Y$_2$PaPO$_4$ (space group R$\bar{3}$m), element: O, temperature: 1200, vacancies: 2
functional: PET-MAD corrected by r²SCAN, by classical dynamics
log O-ion conductivity (or upper bound) at 1200 K with 2% O vacancies: -0.96 log₁₀ of S/cm
activation energy for O diffusion with 2% O vacancies from MD with a DFT-corrected potential: 0.43 eV

PbUO$_4$ (space group R$\bar{3}$m), element: O, temperature: 1200, vacancies: 2
functional: PET-OMat corrected by r²SCAN, by classical dynamics
log O-ion conductivity (or upper bound) at 1200 K with 2% O vacancies: 0.47 log₁₀ of S/cm
activation energy for O diffusion with 2% O vacancies from MD with a DFT-corrected potential: 0.42 eV